First-principles data

Within ωB97X-D3(BJ), the transition state for the gas-phase abstraction reaction YCl₃ + SiCl₃ → YCl₂ + SiCl₄ (on the doublet potential energy surface) is found to have an Y···Cl separation in the bond undergoing cleavage of 2.68 angstrom, an order of the breaking yttrium-chlorine bond from Mayer analysis of 0.47, an incipient Si–Cl bond distance of 2.30 angstrom and a Mayer bond order of the developing silicon–chlorine bond of 0.73.

B on Ge's site next to interstitial Li in diamond-cubic Ge [Fd-3m] (in its lowest form at each charge) was studied in r²SCAN, where its minimum principal component of the elastic dipole tensor for q = 0 (positive = expansive) equals -7.4 eV, its median of the three elastic dipole tensor eigenvalues for the defect with charge 0 (positive when the crystal tends to expand) equals -5.9 eV and its P1 in the 0 charge state (elastic dipole principal values ordered P1 ≥ P2 ≥ P3, positive for dilatation of the crystal) equals -5.9 eV.

Within HSE06, an O vacancy near the interface of SiO₂ on relaxed Si₀.₅Ge₀.₅(001) (within a-SiO₂, 0.0 Å beyond interface 1, first shell of 2 Si) (remark: one site in one model; one charge is only metastable; this method missed its lab check) is found to have an E(0/-1) − EV, with EV of Si₀.₅Ge₀.₅ of 3.38 eV, a (0/-1) charge transition level below the CBM of Si₀.₅Ge₀.₅ of -2.45 eV, an E(0/-1) − EV, with EV of amorphous SiO₂ of 7.65 eV, a trap depth below the conduction band of amorphous SiO₂, 0/-1 transition of -0.18 eV, an E(0/-2) − EV, with EV of Si₀.₅Ge₀.₅ of 2.28 eV and a (0/-2) charge transition level below the CBM of Si₀.₅Ge₀.₅ of -1.35 eV.

phosphorus-substituted Al₀.₇₅Sc₀.₂₅N in the layered hexagonal structure held planar, with 4.17% of anion sites occupied by P (fully relaxed Al₃₆Sc₁₂P₂N₄₆ supercell, one special quasi-random structure) was studied in HSE06 on r2SCAN+rVV10 geometries (remark: this method missed its lab check), where its theoretical band gap (counting any defect levels) equals 2.5 eV.

Within optB88-vdW//rev-vdW-DF2, *AlHI → *AlI + *H on NiAl(100) (Al-terminated) (remark: the same calculation in rev-vdW-DF2 missed its lab check) is found to have an activation barrier relative to the adsorbed reactant of 0.35 eV.

CH2CCHCCH adsorbed on Sc/Si-terminated ScSi(010) (axes c < a < b) was studied in rev-vdW-DF2, where its smallest bond length between C of the adsorbate and Si of the surface equals 1.96 angstrom, its smallest bond length between C of the adsorbate and Sc of the surface equals 2.35 angstrom, its adsorbate C–H bond length equals 1.10 angstrom and its longest carbon-carbon bond length in the adsorbate equals 1.44 angstrom.

Within rev-vdW-DF2, Rh(100) with adsorbed CH₃CH₂CHC is found to have a net atoms-in-molecules (AIM) charge of the adsorbate of -0.36 e, a Δφ on adsorption at 1.16 nm² per adsorbate of -0.47 eV and a harmonic ν_max of the adsorbate of 3016 1/cm.

Within r2SCAN+rVV10 on rescaled rev-vdW-DF2 geometries, inward transport of B at the Si-terminated C49-TiSi₂(021) surface (axes a < c < b, 1.2 B atoms/nm², from its most stable site up to 2.37 Å deep to that 2.37 to 4.73 Å deep) (remark: not checked against measurements; the real surface would probably be partly covered by its own adatoms; metastable, as a structure with a displaced host atom lies lower; the saddle leads to a state with a displaced host atom; not the effective barrier, as the route passes a lower minimum that would trap the atom) is found to have an ETS − EIS without zero-point energy of 1.12 eV.

Within HSE06, Hf on Y's site next to interstitial O in cubic Y2O3 [Ia-3] (in its lowest form at each charge) (remark: not checked against measurements) is found to have an Ω_rel for q = +1 with EF at the valence-band maximum of 0.1 Å3, a ΔV_rel (q = +1, EF = EC) of 4.7 Å3, a lowest (most negative or least positive) strain derivative of the formation energy among defect orientations, (001) biaxial tension, charge state +1, Fermi level at the valence band maximum of -42 meV/%, a largest (most positive) strain derivative of the formation energy among defect orientations, (001) biaxial tension, charge state +1, Fermi level at the valence band maximum of 34 meV/%, a dE_f/dε for uniaxial stress ∥ [110] (ε > 0 in tension, q = +1, EF = E_VBM, min. over orientations) of -62 meV/% and a maximum strain derivative of the defect formation energy over orientations, uniaxial tension along [110], charge state +1, Fermi level at the VBM of 45 meV/%.

interstitial Hf in amorphous Ta₅₀N₃₂O₁₈ (relaxed from the largest voids, site-averaged) was studied in r²SCAN (remark: not checked against measurements; a learned potential made the glass), where its insertion energy relative to bulk Hf equals -1.25 eV.

An O atom (bonded to 2 Ga and 1 Zn; 2.78 Å from the defect) at an O vacancy (charge +2; the missing O was bonded to 2 Ga and 1 Zn; nearest metals Ga at 2.1 Å, Ga at 2.5 Å, Zn at 2.6 Å, Ga at 2.9 Å and Ga at 3.3 Å) in amorphous gallium-zinc oxide (5:1 Ga:Zn) was studied in r²SCAN (remark: not checked against measurements; a learned potential made the glass; includes a lasting rearrangement of the glass; without the cell's charged background, about 0.2 eV higher per unit of positive charge; with the core hole its sign may differ), where its initial-state O 1s core-level binding energy shift relative to the O average in the defect-free film equals -0.28 eV and its initial-state contribution to the O 1s binding energy shift, referenced to the same atom with no defect present equals -0.01 eV.

An O atom (bonded to 1 In, 1 Ga and 2 Zn; 2.72 Å from the defect) at an O vacancy (charge 0; the missing O was bonded to 2 In, 1 Ga and 1 Zn; nearest metals In at 2.3 Å, In at 2.4 Å, Zn at 2.5 Å, Ga at 3.0 Å and Zn at 3.2 Å) in amorphous In-Ga-Zn oxide (In:Ga:Zn = 2:1:3) was studied in LAK on r2SCAN geometries (remark: such values missed their lab check; a learned potential made the glass; the sign means little, as η is near 1), where its electric quadrupole coupling constant C_Q of the O-17 nucleus equals -2.40 MHz.

a single Pb adatom on bare tetragonal W2N(001), of the β-Mo2N type was studied in rev-vdW-DF2 (remark: the same calculation in r2SCAN+rVV10 missed its lab check on barriers; the surface is metastable, as it has a lower form), where its hopping diffusion barrier E_hop along the lowest-barrier direction equals 0.976 eV.

An O atom (neighbours Ga at 1.82 Å (which has 4 O), Ga at 1.85 Å (4 O), In at 2.15 Å (5 O); 3.75 Å from the defect) at an O vacancy (charge +2; the missing O was bonded to 1 In, 1 Ga and 2 Zn; nearest metals Zn at 1.9 Å, Ga at 2.2 Å, In at 2.6 Å, Zn at 2.7 Å and Zn at 3.0 Å) in InGaZnO₄ (amorphous, low density, 4.75 g/cm³) was studied in LAK on r2SCAN geometries (remark: such values missed their lab check; a learned potential made the glass; includes a lasting rearrangement of the glass; the sign means little, as η is near 1), where its electric quadrupole coupling constant C_Q of the O-17 nucleus equals 4.26 MHz and its electric-field-gradient (EFG) asymmetry η equals 0.93.

Within r2SCAN+rVV10, an As dangling bond (back-bonded to two Ga and one Al) near the Al₂O₃/As-terminated GaAs(001) interface (1.0 Å into the GaAs from interface 2, the lower As-terminated (001) face of GaAs against Al2O3, total charge 0, reaction: As-H + H2O → As-OH + H2) (remark: one path at one site in one model; more than one step, with one saddle converged; not checked against measurements) is found to have a ΔETS relative to a lone neutral passivated DB and H₂O gas of 2.35 eV.

polar orthorhombic (Pca21) Hf₀.₂₅Zr₀.₇₅O₂ with Ba on 3.12% of the cation sites and compensating vacancies on 1.56% of the O sites (at zero stress, one Zr₂₄Hf₇BaO₆₃ SQS realization, spatially uniform switching, roles of polar and spacer layers exchanged) was studied in LDA (remark: not checked against measurements), where its ferroelectric switching barrier equals 56.1 meV per formula unit, its energy of the switched state relative to the initial state, with the dopant sites unchanged equals 28.9 meV per formula unit and its spontaneous polarization Ps (half the switched charge along c) equals 51.4 μC cm⁻².

gaseous BH2(iPr) (name: isopropylborane) was studied in binary-encounter-Bethe (BEB) theory on G0W0 levels//ωB97X-D3(BJ) (remark: this method missed its lab check), where its peak electron-impact TICS equals 11.7 Å².

An I atom (bonded to Si, and to Al of the surface) of intact adsorbed SiH2I2 on F/a-Al₂O₃ at 7.2 F atoms nm⁻² (surface concentration Γ = 0.90 nm⁻²) was studied in HSE06 ΔSCF on r2SCAN+rVV10 geometries (remark: its lab check passed, but had no case like this; one small patch, and a learned potential made the glass; the surface is metastable, as it has a lower form), where its EB(I 3d5/2) (adsorbate-free surface E_vac = 0, calibrated to one experimental line) equals 627.13 eV.

Within r²SCAN, tetragonal tantalum trialuminide (TaAl₃) [I4/mmm, no. 139] (D022 structure, uniaxial tension along [100] at a constant hydrostatic pressure of 4 GPa, all other stress components relaxed, stress and strain measured from the hydrostatic state) (remark: past the first instability in r2SCAN) is found to have a lowest normal-mode frequency of a small supercell at tensile strain ε = 13.8% (centre-of-mass translations omitted, negative for an unstable mode) of -0.75 THz.

Within HSE06, a complex of a Ge substitutional on Ga and a Mn substitutional on Ga in gallium mononitride (GaN) (charge state 0, total spin 5/2, approximate point group C1) is found to have a combined contribution of all gallium atoms to the net spin magnetisation of 0.10 electrons, a combined contribution of all germanium atoms to the net spin magnetisation of 0.01 electrons, a combined contribution of all manganese atoms to the net spin magnetisation of 4.57 electrons and a combined contribution of all nitrogen atoms to the net spin magnetisation of 0.32 electrons.

RuCp2 adsorbed on Cu(100), with half a layer of Cl in fourfold hollows (c(2×2)) (coverage 0.99 per nm², intact) was studied in r2SCAN+rVV10, where its deformation energy of the surface equals 0.00 eV, its deformation energy of the adsorbate equals 0.00 eV, its interaction energy of the deformed adsorbate and surface equals -0.57 eV and its nonlocal vdW term of the adsorption energy equals -0.46 eV.

a 5-atom Mg cluster on monolayer MoSe2 (lowest form found, unreacted with the surface) was studied in rev-vdW-DF2 (remark: the same calculation in r2SCAN+rVV10 missed its lab check), where its energy gain per atom on clustering of isolated adatoms (positive if clustering is favorable) equals 0.31 eV, its per-atom energy with the bulk metal as zero equals 0.70 eV, its cluster binding energy per atom with respect to atoms in vacuum (> 0 if bound) equals 0.67 eV and its E_3 + E_2 − EN (adsorbed clusters, N the total number of atoms) equals 0.57 eV.

An O atom (bonded to 1 In and 3 Zn at 1.89 to 2.14 Å) in amorphous indium-zinc oxide (1:1 In:Zn) (no defects, quench #7) was studied in r2SCAN with semicore states (remark: such values missed their lab check; a learned potential made the glass), where its electric quadrupole coupling constant C_Q of the O-17 nucleus equals -2.37 MHz.

Within r2SCAN + T-matrix and Boltzmann transport, a Zn substitutional on Si in beta-trisilicon tetranitride (neutral charge state, spin moment 2 μB, defect density 1×10²⁰ cm⁻³) (remark: this method missed its lab check; leaves out scattering by the defect's spin or reorientation; may not be converged in the phonon mesh; this method makes the pure crystal's conductivity far too high; the force constants are rough; sensitive to a small gap between the defect's levels) is found to have a lattice thermal conductivity perpendicular to the c axis at 300 K of 53.9 W/m·K and a κL ∥ c at 300 K of 93.9 W/m·K.

Within GGA-PBEsol, random substitution of titanium by molybdenum in cubic titanium(III) nitride (TiN) [Fm-3m, no. 225] (concentration 24% on the titanium sublattice, 12.0 per 100 sites overall) is found to have an RMS atomic displacement from lattice sites of 0.10 angstrom and a largest eigenvalue of the strain tensor relative to the volume-matched perfect crystal, in any cell, accurate to within 2 points of 0.3 %.

the cleavage of the Si-H bond of SiH₂(GeH₃)-H (a cluster model of SiGe) by OH⁻ with N(CH₃)₄⁺ in aqueous solution (3 additional explicit water molecules, 1 M preassociated etchant, associative pathway) was studied in ωB97M-V/SMD//B3LYP-D4 (remark: this method missed its lab check; the change with temperature is unreliable), where its Gibbs energy of activation at 80 °C taken as the largest increase from the reactants or any preceding minimum equals 77.9 kJ mol⁻¹ and its log10 of the reaction rate per bond in 1/s from the Eyring equation at 80 °C with the preassociated etchant complex at 1 M equals 1.3.

Within DD-PBE0 on HSE06 geometries, a complex of a Si substitutional on Hf and a Ti substitutional on Hf in polar orthorhombic hafnium dioxide [Pca2₁, no. 29] (charge +1, spin 1/2, about C1 symmetry, nucleus: Hf with 7 O at 2.00 to 2.47 Å, 2.47 Å from the atom with the most spin) (remark: a lower, rearranged state exists; the electron may be partly the host's own; the isotropic part lacks core polarization) is found to have an isotropic component of the ¹⁷⁷Hf hyperfine tensor of -4.89 MHz and an axial part (A∥ − A_iso)/2 of the ¹⁷⁷Hf hyperfine tensor of -0.10 MHz.

B on C's site near the interface of SiO2 on the polar faces of 4H-SiC (1.3 Å into the 4H-SiC from interface 1, the Si face, (0001), of 4H-SiC against SiO2, at a site bonded to 4 Si) was studied in HSE06 (remark: one site in one model), where its total spin magnetic moment (q = +1) equals 0.00 Bohr magnetons, its nearest-neighbor distance of the B atom, to O, charge state +1 equals 1.503 angstrom and its intrinsic atomic orbital (IAO) partial charge of B in charge state +1 equals 0.27 e.

perovskite SrZrO3 with 1 Al for Zr and 1 F for O in 8 formula units (lowest arrangement found, stress-free, space group P1, pseudocubic axes a ≤ b ≤ c) was studied in PBEsol on r2SCAN+rVV10 geometries (remark: this method missed its lab check), where its aa component of the electronic dielectric tensor equals 4.51, its b-axis optical permittivity equals 4.52 and its c-axis electronic dielectric constant equals 4.46.

Within RPBE//rev-vdW-DF2, SiH₃SiHSiH₃ on silicon-terminated CoSi₂(111) with a pre-existing 1,4-diisopropyl-1,4-diazabutadiene (iPr-DAD) coverage of 0.7 per nm² (1.49 nm² cell, iPr-dad: 1,4-diisopropyl-1,4-diazabutadiene) (remark: the same calculation in rev-vdW-DF2 missed its lab check on clean surfaces; a pose with a barely broken bond is lower; an adsorbed state may be short-lived; a bond is so stretched that an adsorbate may be little more than its pieces; the clean surface was searched harder than the layer; the clean surface's cell may differ in width) is found to have a change in adsorption energy relative to the clean surface (positive = weaker binding) of 0.42 eV.

the transition state of the gas-phase oxidative addition Pt(acac)2 + CH3CH2I → Pt(C2H5)(acac)2I (singlet path; acac: acetylacetonate) was studied in ωB97X-D3(BJ), where its imag. freq. (abs. value) equals 278 1/cm and its Σq_Hirshfeld (atoms of reactant 1) equals -0.12 e.

Within rev-vdW-DF2, a single Au adatom on 2% biaxially tensile-strained freestanding monolayer 2H-WSe₂ (remark: its spin or shape changed in this method; not checked against measurements) is found to have an E_f(q = 0), μ_Au = μ(fcc Au) of 2.49 eV.